We ran PBEsol on rhombohedral Cs$_4$ZnAsP (space group R3m, #160) and found that its formation energy is -0.42 eV per atom.

When TiZnSc<sub>2</sub>O<sub>6</sub> (space group R-3) is calculated with r2SCAN+D3(BJ)-ATM, the formation energy is -3.18 eV per atom.

When Sr2PdZnN (space group P4/mmm) is calculated with LDA, the formation energy is -0.53 eV per atom.

We ran WC on W<sub>4</sub>TaTi (space group Cmmm) (remark: doubtful: it includes the strain energy of another functional's geometry) and found that its formation energy is -0.09 eV per atom.

We ran PBEsol on ordered GaAs<sub>0.8</sub>P<sub>0.2</sub> (space group Imm2) and found that its formation energy is -0.33 eV per atom.

When GaZnAg<sub>2</sub> (space group I-4m2) is calculated with SOGGA11, the formation energy is -0.01 eV per atom.

We ran PET-OMAD-S (machine-learned potential) on CdInAsS (space group R3m) and found that its formation energy is -0.40 eV per atom.

When AgMo<sub>3</sub> (space group P2/m) is calculated with HSE06, the formation energy is 0.46 eV per atom.

We ran MACE-MPA-0 (machine-learned potential) on YLa<sub>3</sub>O<sub>8</sub> (space group Cm) and found that its formation energy is -3.11 eV per atom.

When Al<sub>3</sub>PdAg<sub>3</sub> (space group I4mm) is calculated with r2SCAN, the formation energy is -0.25 eV per atom.

We ran PBEsol on ordered Sr<sub>2</sub>In<sub>0.5</sub>Ga<sub>2.5</sub>Si (space group Imm2) and found that its formation energy is -0.47 eV per atom.

We ran PET-OMat-S (machine-learned potential) on IrCuGeS<sub>4</sub> (space group Imma) and found that its formation energy is -0.42 eV per atom.

We ran PET-OMat-S (machine-learned potential) on CoMn<sub>3</sub>Tb<sub>2</sub>Si<sub>4</sub> (space group C222) and found that its formation energy is -0.68 eV per atom.

When ordered Hf<sub>0.25</sub>Zr<sub>0.75</sub>H<sub>2</sub> (space group I4/mmm) is calculated with LDA, the formation energy is -0.77 eV per atom.

We ran HSE06 on La2CuPS5 (space group Ima2) and found that its formation energy is -1.47 eV per atom.

When PbAlMn<sub>2</sub> (space group I4mm) is calculated with HSE06, the formation energy is 1.15 eV per atom.

When InScS<sub>2</sub> (space group R3m) is calculated with r2SCAN, the formation energy is -1.52 eV per atom.

When Ti2TaAl5 (space group Pmmm) is calculated with HSE06, the formation energy is -0.43 eV per atom.

We ran LDA on BaBi2S2O4 (space group C2) and found that its formation energy is -1.29 eV per atom.

When LaAuGa6 (space group P4/mmm) is calculated with LDA (remark: doubtful: it includes the strain energy of another functional's geometry), the formation energy is -0.47 eV per atom.

When Rh<sub>3</sub>HfTi<sub>2</sub> (space group P4/mmm) is calculated with PBEsol, the formation energy is -0.77 eV per atom.

We ran SevenNet-l3i5 (machine-learned potential) on Ru2CoAl3 (space group Cmmm) and found that its formation energy is -0.69 eV per atom.

When Ir<sub>2</sub>TaHf (space group Pm) is calculated with r2SCAN, the formation energy is -0.82 eV per atom.

When Au<sub>2</sub>C (space group P6<sub>3</sub>/mmc) is calculated with LDA, the formation energy is 1.44 eV per atom.

When Sr<sub>2</sub>H<sub>2</sub>O<sub>2</sub>ClBr (space group P3m1) is calculated with PBEsol, the formation energy is -2.16 eV per atom.

We ran r2SCAN+D3(BJ) on SiAsH (space group R3m) and found that its formation energy is -0.03 eV per atom.

When MgSiPSb (space group I212121) is calculated with PBEsol, the formation energy is -0.17 eV per atom.

We ran AM05 on B<sub>4</sub>As<sub>3</sub>P (space group P-43m) and found that its formation energy is -0.12 eV per atom.

When ordered Mg<sub>0.5</sub>Cd<sub>0.5</sub>Se<sub>0.5</sub>S<sub>0.5</sub> (space group P1) is calculated with PET-MAD-S 1.6 (machine-learned potential), the formation energy is -1.13 eV per atom.

When AlB2-type yttrium diboride is calculated with PBEsol, the formation energy is -0.63 eV per atom.

When Pb<sub>5</sub>Si<sub>2</sub>C (space group Cmm2) is calculated with HSE06, the formation energy is 0.55 eV per atom.

We ran r2SCAN on ordered InP<sub>0.6</sub>Sb<sub>0.4</sub> (space group R3m) and found that its formation energy is -0.26 eV per atom.